Calculated properties

Li₂MgIn in Fm3̄m, (110) surface, 14.1 Å thin film / HSE06 hybrid DFT (remark: doubtful: it includes the strain energy of another functional's geometry) / surface energy per unit area 0.72 J m-2
MgPd₂Ga in P4/mmm, neutral antisite Ga on the Pd sublattice (Ga_Pd), 32-atom host supercell / r²SCAN+rVV10 / mean density of states in a window of roughly ±0.4 eV centred on EF 0.349 states/eV per atom
CdHg₃Se₄ in Pmn2₁, P substituting for Se (P_Se) (site 1 of 3), 1 out of 16 / HISS (remark: doubtful) / M_tot per cell 1 μB
molybdenum disilicide in Pnma, (001) surface, 12.5 Å thin film / DFT (PBEsol) / surface energy per unit area 2.89 J m-2
TaRu₃ in R3̄m, (0001) surface, 21.9 Å thin film / r2SCAN meta-GGA / mean density of states in a window of roughly ±0.2 eV centred on EF 1.008 states/eV per atom
CaScGa in P4/nmm, neutral N interstitial, 24-atom cell / HSE06 hybrid DFT / mean density of states in a window of roughly ±0.4 eV centred on EF 0.536 states/eV per atom
In4Ga2N5As in P1, neutral Ga interstitial, 24-atom cell, from the pure elements / BEEF-vdW (remark: doubtful: it includes the strain energy of another functional's geometry) / formation enthalpy 3.36 eV
NiPS in Pca2₁, neutral vacancy on the S sublattice (V_S), 24-atom host supercell / optB88-vdW / mean density of states in a window of roughly ±0.4 eV centred on EF 0.536 states/eV per atom